When InAs (zincblende, F-43m) is measured, the electron affinity is 4.9 eV (298 K). With PBE+D3(BJ), we obtain for the (11-20) surface of wurtzite InAs [P63mc] (6.5 Å film) an electron affinity of 4.03 eV.
With DFT-PBEsol, we obtain for an isolated sheet of GaSb3Se4Te2 (remark: doubtful) an electron affinity of 4.76 eV.